Calculated properties

Compound	Space group	Case	Method	Remark	Result	measured
HfTa2Ge2	P4/mbm	(101) surface, 12.5 Å film	optB88-vdW	-	density of states within about 0.2 eV of the Fermi energy 0.474 states/eV per atom	-
Ru3V	P6_3/mmc, #194	(10-10) face, 9.3 Å thick	r²SCAN	-	density of states within about 0.2 eV of the Fermi energy 1.107 states/eV per atom	-
B2 uranium monoarsenide	-	-	PBEsol	-	density of states within about 0.2 eV of the Fermi energy 2.359 states/eV per atom; mean carrier speed at the Fermi energy 1.355 10⁵ m/s; degree of spin polarisation around E_F 81.03 %; largest local magnetic moment (spin contribution) 2.171 μB	UAs (rock-salt, Fm-3m): ordered moment = 1.93 μB (for U, antiferromagnetic phase between 66 and 128 K, neutron diffraction)
Co2BaN2	I4/mcm, #140	-	PBEsol	-	density of states within about 0.2 eV of the Fermi energy 0.201 states/eV per atom	-
Bi6AgPt	R-3, #148	(11-20) face, 10.5 Å thick	PBEsol	-	density of states within about 0.2 eV of the Fermi energy 0.488 states/eV per atom	-
NbFeSe2	P21/c	sheet, 1 layer	HSE06+D3(BJ)	-	density of states within about 0.2 eV of the Fermi energy 0.079 states/eV per atom; degree of spin polarisation around E_F 4.45 %; largest local magnetic moment (spin contribution) 2.906 μB	-
TiV2Mo	F-43m	(110) surface, 6.5 Å film	HSE06	-	density of states within about 0.2 eV of the Fermi energy 0.882 states/eV per atom	-
Rh7Nb3	C2/m, #12	-	r2SCAN+D3(BJ)-ATM	-	density of states within about 0.2 eV of the Fermi energy 0.678 states/eV per atom	-
RuLaSi2	P2_1/m, #11	(010) face, 4.1 Å thick	HISS+SOC	doubtful	density of states within about 0.2 eV of the Fermi energy 0.369 states/eV per atom	-
GaAu2Te3	Cc, #9	(010) face, 13.1 Å thick	TASK	-	density of states within about 0.2 eV of the Fermi energy 0.465 states/eV per atom	-
HfTi4N5	Immm	(010) surface, 6.4 Å film	r²SCAN	-	density of states within about 0.2 eV of the Fermi energy 0.392 states/eV per atom	-
Sc6Te2Se	C2/m, #12	-	r2SCAN+SOC	-	density of states within about 0.2 eV of the Fermi energy 0.718 states/eV per atom	-